## K2Cu(SO4)Cl2 (Pnma)
r²SCAN results
formation energy: -1.68 eV/atom

## MnNiK₂Te₃ (Cm)
r²SCAN results
formation energy: -0.72 eV/atom